DFT results

When a Zn atom (bonded to 5 O; 3.16 Å from the defect) at an O vacancy (charge 0; the missing O was bonded to 3 Ga; nearest metals Ga at 1.5 Å, Ga at 1.8 Å, Ga at 2.4 Å, Zn at 3.2 Å and Ga at 3.5 Å) in amorphous Ga-Zn-O with Ga:Zn = 5:1 is calculated with DFT-r2SCAN (remark: not checked against measurements; a learned potential made the glass; with the core hole its sign may differ), the initial-state Zn 1s core-level binding energy shift relative to the Zn average in the defect-free film is 0.02 eV and the defect-induced initial-state shift in the Zn 1s binding energy of the same atom is 0.12 eV.

We ran DFT-r2SCAN on a Zn atom (bonded to 4 O; 3.56 Å from the defect) at an O vacancy (charge +2; the missing O was bonded to 2 In and 2 Zn; nearest metals Zn at 2.0 Å, In at 2.4 Å, Zn at 2.6 Å, In at 2.9 Å and Zn at 3.3 Å) in amorphous In-Zn oxide (In:Zn = 1:5) (remark: not checked against measurements; a learned potential made the glass; without the cell's charged background, about 0.2 eV higher per unit of positive charge; with the core hole its sign may differ) and found that its initial-state Zn 1s core-level binding energy shift relative to the Zn average in the defect-free film is 0.24 eV and its defect-induced initial-state shift in the Zn 1s binding energy of the same atom is 0.06 eV.

When a Zn atom (bonded to 4 O; 3.82 Å from the defect) at interstitial H (charge -1; as a hydroxyl; nearest metals Zn at 2.4 Å, Zn at 2.4 Å, Ga at 2.5 Å, Zn at 2.9 Å and Zn at 3.1 Å) in amorphous Ga-Zn-O with Ga:Zn = 1:2 is calculated with DFT-r2SCAN (remark: not checked against measurements; a learned potential made the glass; metals trap two of the electrons, and in HSE06 such forms are almost never as stable as charge +1; includes a lasting rearrangement of the glass; without the cell's charged background, about 0.2 eV higher per unit of positive charge; with the core hole its sign may differ), the initial-state Zn 1s core-level binding energy shift relative to the Zn average in the defect-free film is 0.40 eV and the defect-induced initial-state shift in the Zn 1s binding energy of the same atom is 0.07 eV.

We ran DFT-r2SCAN on a Zn atom (bonded to 4 O; 2.70 Å from the defect) at an O vacancy holding two H (charge 0; as two H on metals; the missing O was bonded to 1 In and 2 Zn; nearest metals Zn at 1.9 Å, In at 2.1 Å, Zn at 2.1 Å, Zn at 2.8 Å and Zn at 3.0 Å) in amorphous indium gallium zinc oxide with an atomic ratio of In:Ga:Zn = 5:1:6 (remark: not checked against measurements; a learned potential made the glass; includes a lasting rearrangement of the glass; with the core hole its sign may differ) and found that its initial-state Zn 1s core-level binding energy shift relative to the Zn average in the defect-free film is 0.07 eV and its defect-induced initial-state shift in the Zn 1s binding energy of the same atom is 0.11 eV.

When a Zn atom (bonded to 4 O; 3.43 Å from the defect) at an O vacancy holding one H (charge +1; as H on metal; the missing O was bonded to 3 In; nearest metals In at 2.1 Å, In at 2.3 Å, In at 2.5 Å, In at 3.1 Å and In at 3.2 Å) in amorphous indium gallium zinc oxide with an atomic ratio of In:Ga:Zn = 4:1:1 is calculated with DFT-r2SCAN (remark: not checked against measurements; a learned potential made the glass; without the cell's charged background, about 0.2 eV higher per unit of positive charge; with the core hole its sign may differ), the initial-state Zn 1s core-level binding energy shift relative to the Zn average in the defect-free film is 0.15 eV and the defect-induced initial-state shift in the Zn 1s binding energy of the same atom is -0.14 eV.

When a Zn atom (neighbours O at 1.94, 2.00 and 2.01 Å; H at 1.57 Å; nearest metal Zn at 2.85 Å; 1.57 Å from the defect) at an O vacancy with one H 3.6 Å away (charge -1; as H on metal; the missing O was bonded to 2 In and 2 Zn; the metals nearest to the vacant site are In at 1.8 Å, In at 2.1 Å, Zn at 2.3 Å, Zn at 2.4 Å and In at 3.5 Å) in amorphous indium gallium zinc oxide with an atomic ratio of In:Ga:Zn = 1:1:4 is calculated with DFT-r2SCAN (remark: not checked against measurements; a learned potential made the glass; it may ionize in a larger cell; metals trap two of the electrons, and in HSE06 such forms are almost never as stable as charge +1; without the cell's charged background, about 0.2 eV higher per unit of positive charge; with the core hole its sign may differ), the initial-state Zn 1s core-level binding energy shift relative to the Zn average in the defect-free film is 0.48 eV and the defect-induced initial-state shift in the Zn 1s binding energy of the same atom is 0.31 eV.

We ran DFT-r2SCAN on a Zn atom (bonded to 4 O; 3.48 Å from the defect) at interstitial H (charge -1; as H on metal; nearest metals Zn at 1.6 Å, Zn at 1.7 Å, Zn at 2.7 Å, In at 2.9 Å and Zn at 3.2 Å) in amorphous In-Zn-O with In:Zn = 1:3 (remark: not checked against measurements; a learned potential made the glass; usually not the lowest form at this charge; includes a lasting rearrangement of the glass; without the cell's charged background, about 0.2 eV higher per unit of positive charge; with the core hole its sign may differ) and found that its initial-state Zn 1s core-level binding energy shift relative to the Zn average in the defect-free film is 0.29 eV and its defect-induced initial-state shift in the Zn 1s binding energy of the same atom is 0.16 eV.

We ran DFT-r2SCAN on a Zn atom (bonded to 4 O; 3.48 Å from the defect) at interstitial H (charge -1; as H on metal; nearest metals In at 1.8 Å, In at 1.9 Å, Zn at 2.6 Å, In at 3.2 Å and Zn at 3.5 Å) in amorphous In-Zn oxide (In:Zn = 2:1) (remark: not checked against measurements; a learned potential made the glass; usually not the lowest form at this charge; without the cell's charged background, about 0.2 eV higher per unit of positive charge; with the core hole its sign may differ) and found that its initial-state Zn 1s core-level binding energy shift relative to the Zn average in the defect-free film is -0.39 eV and its defect-induced initial-state shift in the Zn 1s binding energy of the same atom is 0.11 eV.

When a Zn atom (neighbours O at 1.92, 1.96, 2.04 and 2.04 Å; nearest metal Ga at 2.89 Å; 2.39 Å from the defect) at an O vacancy (charge +2; the missing O was bonded to 2 In, 1 Ga and 1 Zn; nearest metals Ga at 2.1 Å, Zn at 2.4 Å, In at 2.4 Å, In at 2.7 Å and Ga at 3.0 Å) in amorphous indium gallium zinc oxide with an atomic ratio of In:Ga:Zn = 2:1:2 is calculated with DFT-r2SCAN (remark: not checked against measurements; a learned potential made the glass; includes a lasting rearrangement of the glass; without the cell's charged background, about 0.2 eV higher per unit of positive charge; with the core hole its sign may differ), the initial-state Zn 1s core-level binding energy shift relative to the Zn average in the defect-free film is 0.38 eV and the defect-induced initial-state shift in the Zn 1s binding energy of the same atom is 0.69 eV.

When a Zn atom (neighbours O at 1.95, 2.03 and 2.06 Å; H at 1.67 Å; nearest metal In at 3.01 Å; 1.67 Å from the defect) at an O vacancy holding two H (charge +2; as one H on metal and a hydroxyl; the missing O was bonded to 2 In and 1 Zn; nearest metals Zn at 1.8 Å, In at 2.2 Å, In at 2.5 Å, In at 3.4 Å and In at 3.4 Å) in amorphous In-Zn oxide (In:Zn = 5:1) is calculated with DFT-r2SCAN (remark: not checked against measurements; a learned potential made the glass; without the cell's charged background, about 0.2 eV higher per unit of positive charge; with the core hole its sign may differ), the initial-state Zn 1s core-level binding energy shift relative to the Zn average in the defect-free film is 0.94 eV and the defect-induced initial-state shift in the Zn 1s binding energy of the same atom is 1.10 eV.

When a Zn atom (bonded to 4 O; 3.43 Å from the defect) at interstitial H (charge +1; as a hydroxyl; nearest metals Zn at 2.4 Å, Ga at 2.5 Å, Zn at 2.6 Å, Ga at 2.6 Å and Zn at 2.8 Å) in amorphous Ga-Zn-O with Ga:Zn = 1:5 is calculated with DFT-r2SCAN (remark: not checked against measurements; a learned potential made the glass; without the cell's charged background, about 0.2 eV higher per unit of positive charge; with the core hole its sign may differ), the initial-state Zn 1s core-level binding energy shift relative to the Zn average in the defect-free film is 0.24 eV and the defect-induced initial-state shift in the Zn 1s binding energy of the same atom is 0.09 eV.

We ran DFT-r2SCAN on a Zn atom (bonded to 4 O; 1.89 Å from the defect) at an O vacancy (charge +2; the missing O was bonded to 2 In and 2 Zn; nearest metals Zn at 1.9 Å, In at 1.9 Å, Zn at 2.0 Å, In at 2.5 Å and Zn at 3.0 Å) in amorphous In-Zn-O with In:Zn = 1:2 (remark: not checked against measurements; a learned potential made the glass; without the cell's charged background, about 0.2 eV higher per unit of positive charge; with the core hole its sign may differ) and found that its initial-state Zn 1s core-level binding energy shift relative to the Zn average in the defect-free film is 0.39 eV and its defect-induced initial-state shift in the Zn 1s binding energy of the same atom is 0.36 eV.

We ran DFT-r2SCAN on a Zn atom (bonded to 4 O; 3.67 Å from the defect) at an O vacancy holding two H (charge 0; as two H on metals; the missing O was bonded to 4 Zn; nearest metals Zn at 1.8 Å, Zn at 2.1 Å, Zn at 2.4 Å, Zn at 2.8 Å and Ga at 3.4 Å) in amorphous indium gallium zinc oxide with an atomic ratio of In:Ga:Zn = 1:3:6 (remark: not checked against measurements; a learned potential made the glass; with the core hole its sign may differ) and found that its initial-state Zn 1s core-level binding energy shift relative to the Zn average in the defect-free film is 0.21 eV and its defect-induced initial-state shift in the Zn 1s binding energy of the same atom is 0.14 eV.

When a Zn atom (bonded to 4 O; 3.93 Å from the defect) at an O vacancy holding one H (charge +1; as H on metal; the missing O was bonded to 1 Ga and 2 Zn; nearest metals Zn at 1.6 Å, Zn at 1.9 Å, Ga at 2.8 Å, Ga at 3.2 Å and Ga at 3.4 Å) in amorphous Ga-Zn-O with Ga:Zn = 1:1 is calculated with DFT-r2SCAN (remark: not checked against measurements; a learned potential made the glass; includes a lasting rearrangement of the glass; without the cell's charged background, about 0.2 eV higher per unit of positive charge; with the core hole its sign may differ), the initial-state Zn 1s core-level binding energy shift relative to the Zn average in the defect-free film is 0.48 eV and the defect-induced initial-state shift in the Zn 1s binding energy of the same atom is -0.01 eV.

We ran DFT-r2SCAN on a Zn atom (bonded to 4 O; 3.34 Å from the defect) at an O vacancy holding one H (charge -1; as H on metal; the missing O was bonded to 2 Ga and 1 Zn; nearest metals Ga at 1.8 Å, Ga at 1.9 Å, Ga at 3.1 Å, Ga at 3.1 Å and Zn at 3.3 Å) in amorphous Ga-Zn-O with Ga:Zn = 2:1 (remark: not checked against measurements; a learned potential made the glass; metals trap two of the electrons; without the cell's charged background, about 0.2 eV higher per unit of positive charge; with the core hole its sign may differ) and found that its initial-state Zn 1s core-level binding energy shift relative to the Zn average in the defect-free film is -0.43 eV and its defect-induced initial-state shift in the Zn 1s binding energy of the same atom is 0.43 eV.

When a Zn atom (bonded to 3 O; to 4 O without the defect; 2.42 Å from the defect) at an O vacancy (charge 0; the missing O was bonded to 3 In and 1 Zn; nearest metals In at 1.8 Å, In at 2.1 Å, Zn at 2.4 Å, In at 2.4 Å and Ga at 2.9 Å) in amorphous indium gallium zinc oxide with an atomic ratio of In:Ga:Zn = 3:1:1 is calculated with DFT-r2SCAN (remark: not checked against measurements; a learned potential made the glass; with the core hole its sign may differ), the initial-state Zn 1s core-level binding energy shift relative to the Zn average in the defect-free film is 0.79 eV and the defect-induced initial-state shift in the Zn 1s binding energy of the same atom is 0.97 eV.

When a Zn atom (bonded to 5 O; 2.22 Å from the defect) at an O vacancy with one H 4.3 Å away (charge +1; as H on metal; the missing O was bonded to 3 Ga and 1 Zn; the metals nearest to the vacant site are Ga at 2.1 Å, Zn at 2.2 Å, Ga at 2.4 Å, Ga at 2.5 Å and Ga at 3.1 Å) in low-density amorphous InGaZnO$_4$ (5.53 g/cm³) is calculated with DFT-r2SCAN (remark: not checked against measurements; a learned potential made the glass; the structure isn't a minimum in HSE06; without the cell's charged background, about 0.2 eV higher per unit of positive charge; with the core hole its sign may differ), the initial-state Zn 1s core-level binding energy shift relative to the Zn average in the defect-free film is 0.19 eV and the defect-induced initial-state shift in the Zn 1s binding energy of the same atom is 0.43 eV.

When a Zn atom (neighbours O at 1.94, 1.95, 2.05 and 2.39 Å; H at 1.67 Å; nearest metal Zn at 2.93 Å; 1.67 Å from the defect) at interstitial H (charge -1; as H on metal; nearest metals Zn at 1.7 Å, Ga at 2.0 Å, In at 2.2 Å, In at 2.3 Å and Zn at 2.9 Å) in amorphous In-Ga-Zn oxide (In:Ga:Zn = 2:3:1) is calculated with DFT-r2SCAN (remark: not checked against measurements; a learned potential made the glass; usually not the lowest form at this charge; without the cell's charged background, about 0.2 eV higher per unit of positive charge; with the core hole its sign may differ), the initial-state Zn 1s core-level binding energy shift relative to the Zn average in the defect-free film is 0.02 eV and the defect-induced initial-state shift in the Zn 1s binding energy of the same atom is 0.00 eV.

When a Zn atom (bonded to 5 O; 3.27 Å from the defect) at an O vacancy with one H 3.1 Å away (charge -1; as H on metal; the missing O was bonded to 2 Ga and 1 Zn; the metals nearest to the vacant site are In at 1.8 Å, Zn at 2.1 Å, Ga at 2.7 Å, In at 3.0 Å and Ga at 3.1 Å) in amorphous indium gallium zinc oxide with an atomic ratio of In:Ga:Zn = 1:1:2 is calculated with DFT-r2SCAN (remark: not checked against measurements; a learned potential made the glass; it may ionize in a larger cell; metals trap two of the electrons, and in HSE06 such forms are almost never as stable as charge +1; without the cell's charged background, about 0.2 eV higher per unit of positive charge; with the core hole its sign may differ), the initial-state Zn 1s core-level binding energy shift relative to the Zn average in the defect-free film is -0.12 eV and the defect-induced initial-state shift in the Zn 1s binding energy of the same atom is 0.11 eV.

When a Zn atom (bonded to 4 O; 3.92 Å from the defect) at an O vacancy holding one H (charge +1; as H on metal; the missing O was bonded to 3 In; nearest metals In at 1.9 Å, In at 2.3 Å, In at 2.6 Å, Zn at 3.3 Å and Zn at 3.3 Å) in amorphous In-Zn-O with In:Zn = 1:1 is calculated with DFT-r2SCAN (remark: not checked against measurements; a learned potential made the glass; includes a lasting rearrangement of the glass; without the cell's charged background, about 0.2 eV higher per unit of positive charge; with the core hole its sign may differ), the initial-state Zn 1s core-level binding energy shift relative to the Zn average in the defect-free film is 0.13 eV and the defect-induced initial-state shift in the Zn 1s binding energy of the same atom is -0.31 eV.

When a Zn atom (bonded to 5 O; 3.85 Å from the defect) at an O vacancy holding two H (charge +2; as one H on metal and a hydroxyl; the missing O was bonded to 2 In and 1 Ga; nearest metals In at 2.0 Å, In at 2.1 Å, Ga at 2.8 Å, Ga at 3.0 Å and Ga at 3.4 Å) in amorphous In-Ga-Zn oxide (In:Ga:Zn = 3:2:1) is calculated with DFT-r2SCAN (remark: not checked against measurements; a learned potential made the glass; without the cell's charged background, about 0.2 eV higher per unit of positive charge; with the core hole its sign may differ), the initial-state Zn 1s core-level binding energy shift relative to the Zn average in the defect-free film is -0.03 eV and the defect-induced initial-state shift in the Zn 1s binding energy of the same atom is 0.11 eV.

When a Zn atom (bonded to 5 O; 2.84 Å from the defect) at interstitial H (charge -1; as a hydroxyl; nearest metals Ga at 2.4 Å, Zn at 2.5 Å, In at 2.6 Å, Zn at 2.8 Å and Zn at 2.8 Å) in amorphous indium gallium zinc oxide with an atomic ratio of In:Ga:Zn = 1:3:2 is calculated with DFT-r2SCAN (remark: not checked against measurements; a learned potential made the glass; metals trap two of the electrons, and in HSE06 such forms are almost never as stable as charge +1; without the cell's charged background, about 0.2 eV higher per unit of positive charge; with the core hole its sign may differ), the initial-state Zn 1s core-level binding energy shift relative to the Zn average in the defect-free film is 0.23 eV and the defect-induced initial-state shift in the Zn 1s binding energy of the same atom is 0.19 eV.

When a Zn atom (bonded to 4 O; to 3 O without the defect; 2.40 Å from the defect) at interstitial H (charge -1; as a hydroxyl; nearest metals Zn at 2.4 Å, Zn at 2.4 Å, Ga at 2.8 Å, In at 2.9 Å and Ga at 3.0 Å) in amorphous indium gallium zinc oxide with an atomic ratio of In:Ga:Zn = 2:1:1 is calculated with DFT-r2SCAN (remark: not checked against measurements; a learned potential made the glass; it may ionize in a larger cell; metals trap two of the electrons, and in HSE06 such forms are almost never as stable as charge +1; without the cell's charged background, about 0.2 eV higher per unit of positive charge; with the core hole its sign may differ), the initial-state Zn 1s core-level binding energy shift relative to the Zn average in the defect-free film is -0.33 eV and the defect-induced initial-state shift in the Zn 1s binding energy of the same atom is -0.79 eV.